Simulation summary

formula & space group & case & theory & remark & result & observed \\
\hline
CeThO4 & R-3m, #166 & - & r2SCAN & - & density 8.60 g/cm³; energy above competing phases 9 meV/atom; cohesive energy 7.49 eV/atom & - \\
SrAl2Te4 & I422, #97 & - & r2SCAN & - & density 4.57 g/cm³; energy above competing phases 13 meV/atom; cohesive energy 3.58 eV/atom & - \\
Sn4Se9 & P-3m1, #164 & - & r2SCAN+rVV10 & - & volume 26.0 Å³ per atom & - \\
Cs2BeO2 & I4/mmm, #139 & - & r2SCAN & - & bulk modulus 28 GPa & - \\
Ir2Te3 & R-3c, #167 & - & r2SCAN & - & shear modulus 64 GPa; Young's modulus 165 GPa & - \\
ZrVReO8 & P21 & - & HSE06 & - & calculated least direct gap 3.12 eV & - \\
CaP2O6N2H6 & P2_1/c, #14 & - & r2SCAN+rVV10 & - & density 2.38 g/cm³; energy above competing phases 4 meV/atom; cohesive energy 4.62 eV/atom & - \\
Cd6ZnSb2Te4 & C2 & (106) surface & r2SCAN+rVV10 & - & ionization potential 4.98 eV & - \\
Ti2TaC3 & P-3m1 & (01-12) surface & RPBE & on (01−12), next to C and Ti & barrier to splitting gaseous H2 in RPBE 0.75 eV; transition-state energy for splitting H2 in RPBE 0.75 eV; energy of H2's fragments side by side in RPBE 0.68 eV & - \\
BaCu2Te2 & I4/mmm, #139 & - & r2SCAN & - & electronic permittivity by r2SCAN 11.42 & - \\
Ca4CdO5 & I4/m & Na on Ca's site & r2SCAN, against HSE06's band edges & - & dopant acceptor level above the valence-band top 0.68 eV; defect's deepest level, from the nearer band edge 0.68 eV & - \\
Ni3As2 & Pnma & - & PBEsol & - & density 8.45 g/cm³; energy above competing phases 106 meV/atom; states at Fermi level 0.64 per eV per atom & Ni3As2 (tetragonal): density = 7.86 g/cm³ (273 K) \\